Calculated properties

formula, space group, system, theory, remark, result
Ti3Pt, Pm-3n, "V substituting for Pt, 1 in 8", BEEF-vdW, -, density of electronic states g(E) within roughly 0.4 eV on either side of the Fermi level 1.362 states/eV per atom
ZrTiGe2O8(010) surface, #35, t_film = 9.8 Å, DFT-LDA, -, ionization potential 7.33 eV
Hf2Ti2C3N, R-3m, "(11-20) surface, 7.9 Å film", DFT (r2SCAN), -, density of electronic states g(E) within roughly 0.2 eV on either side of the Fermi level 0.277 states/eV per atom
NbW3S7Se, #156, "Bi_Se, substitution level 1/4", rev-vdW-DF2, -, unit-cell edge length a 3.199 angstrom; length of lattice vector c 25.36 angstrom; average distance from the impurity site to the 3 nearest atoms 3.045 angstrom; relative change in mean atomic volume 0.832 %
LiMgInO3, #44, "S_O (site 3 of 3), substitution level 1/15", DFT (r2SCAN), -, unit-cell edge length a 3.119 angstrom; cell length b 4.368 angstrom; length of lattice vector c 9.461 angstrom; average distance from the impurity site to the 6 nearest atoms 2.404 angstrom; relative change in mean atomic volume 5.063 %
BiTeS(110) surface, #12, t_film = 12.3 Å, DFT (PBEsol), -, average nearest-neighbor distance 2.715 angstrom; geometric slab thickness excluding atomic radii 10.73 angstrom; separation of the closest pair of atoms 2.549 angstrom
SrCa8Bi6(0001) surface, #148, t_film = 14.5 Å, DFT (PBEsol), -, EA 2.55 eV
Hf2ZrTi3N6, #156, "Ta_Hf (site 2 of 2), substitution level 1/8", DFT (r2SCAN), doubtful, substitution energy 1.01 eV